DFT results

We ran LAK on NiAs-type PtPb (remark: not checked against measurements) and found that its Fermi surface area summed over both spins is 29.8 Å⁻², its mean Fermi velocity is 9.71 ×10⁵ m/s and its density of states at the Fermi level is 0.491 states/(eV atom). When rock-salt zirconium monophosphide is calculated with HSE06 hybrid DFT (remark: not checked against measurements), the Fermi surface area summed over both spins is 32.1 Å⁻², the mean Fermi velocity is 9.83 ×10⁵ m/s and the density of states at the Fermi level is 0.397 states/(eV atom). When LuNi$_{4}$B (space group P6/mmm) is calculated with LAK (remark: not checked against measurements), the Fermi surface area summed over both spins is 20.5 Å⁻², the mean Fermi velocity is 4.37 ×10⁵ m/s and the density of states at the Fermi level is 0.375 states/(eV atom). We ran RPBE on C49 hafnium disilicide (space group Cmcm) (remark: not checked against measurements) and found that its Fermi surface area summed over both spins is 14.3 Å⁻², its mean Fermi velocity is 6.61 ×10⁵ m/s and its density of states at the Fermi level is 0.243 states/(eV atom). We ran r²SCAN + spin-orbit coupling on LiAg$_{2}$Ge (space group Fm$\bar{3}$m) (remark: not checked against measurements) and found that its Fermi surface area summed over both spins is 25.9 Å⁻², its mean Fermi velocity is 10.9 ×10⁵ m/s and its density of states at the Fermi level is 0.240 states/(eV atom). When aluminium is calculated with LAK (remark: not checked against measurements), the Fermi surface area summed over both spins is 56.4 Å⁻², the mean Fermi velocity is 17.0 ×10⁵ m/s and the density of states at the Fermi level is 0.363 states/(eV atom). We ran DFT (PBEsol) on B19 WIr (space group Pmma) (remark: not checked against measurements) and found that its Fermi surface area summed over both spins is 41.2 Å⁻², its mean Fermi velocity is 6.76 ×10⁵ m/s and its density of states at the Fermi level is 0.610 states/(eV atom). We ran r²SCAN + spin-orbit coupling on YRh2Si2 (space group I4/mmm) (remark: not checked against measurements) and found that its Fermi surface area summed over both spins is 19.5 Å⁻², its mean Fermi velocity is 5.87 ×10⁵ m/s and its density of states at the Fermi level is 0.458 states/(eV atom). We ran r2SCAN meta-GGA on ZrNiGa (space group P$\bar{6}$2m) (remark: not checked against measurements; the lattice has imaginary phonons at 295 K in one or more functionals) and found that its Fermi surface area summed over both spins is 12.2 Å⁻², its mean Fermi velocity is 4.24 ×10⁵ m/s and its density of states at the Fermi level is 0.284 states/(eV atom). When rock-salt zirconium(III) nitride (space group Fm$\bar{3}$m) is calculated with LAK (remark: not checked against measurements), the Fermi surface area summed over both spins is 45.7 Å⁻², the mean Fermi velocity is 10.8 ×10⁵ m/s and the density of states at the Fermi level is 0.324 states/(eV atom). When Li$_{2}$AgAl (space group F$\bar{4}$3m) is calculated with RPBE (remark: not checked against measurements), the Fermi surface area summed over both spins is 33.2 Å⁻², the mean Fermi velocity is 10.2 ×10⁵ m/s and the density of states at the Fermi level is 0.338 states/(eV atom). When cubic niobium(IV) carbide is calculated with r²SCAN + spin-orbit coupling (remark: not checked against measurements), the Fermi surface area summed over both spins is 42.7 Å⁻², the mean Fermi velocity is 8.59 ×10⁵ m/s and the density of states at the Fermi level is 0.350 states/(eV atom). We ran r2SCAN meta-GGA on D022 HfGa3 (space group I4/mmm) (remark: not checked against measurements) and found that its Fermi surface area summed over both spins is 20.3 Å⁻², its mean Fermi velocity is 9.46 ×10⁵ m/s and its density of states at the Fermi level is 0.237 states/(eV atom). We ran LAK on LuGe2 (space group Cmcm) (remark: not checked against measurements) and found that its Fermi surface area summed over both spins is 23.5 Å⁻², its mean Fermi velocity is 9.02 ×10⁵ m/s and its density of states at the Fermi level is 0.366 states/(eV atom). When B2 TiRh (space group Pm-3m) is calculated with HSE06 hybrid DFT (remark: not checked against measurements; the lattice has imaginary phonons at 295 K in one or more functionals; this method has a lower state, which isn't used), the Fermi surface area summed over both spins is 54.5 Å⁻², the mean Fermi velocity is 4.98 ×10⁵ m/s and the density of states at the Fermi level is 1.10 states/(eV atom). We ran r²SCAN + spin-orbit coupling on hexagonal pentatitanium trisilicide (remark: not checked against measurements) and found that its Fermi surface area summed over both spins is 13.8 Å⁻², its mean Fermi velocity is 2.94 ×10⁵ m/s and its density of states at the Fermi level is 0.468 states/(eV atom).